| Crystal | Symmetry | Method | Result |
|---|---|---|---|
| YPdPtIn | P-6m2 | r2SCAN | NN Pt–In separation 2.74 angstrom; NN Pd–In separation 2.75 angstrom; NN Y–Pd separation 3.00 angstrom; NN Y–Pt separation 3.01 angstrom |
| Tb7MnBr12 | R-3 | r2SCAN+rVV10 | me* (DOS) 7.7 m_e; effective density of states for electrons at T = 300 K 5.4e+20 per cm³; energy offset of the next same-spin conduction band 0.09 eV; effective mass of holes 2.4 m_e; m*_DOS,h 6.4 m_e; effective density of states in the valence band at 300 K 4e+20 per cm³ |
| TlGeVCl6 | P312 | r2SCAN+U+rVV10 | V magnetic moment 1.79 μB |
| U2Ru3Si5 | C2/c | r2SCAN | magnetic moment 0.0 μB per atom |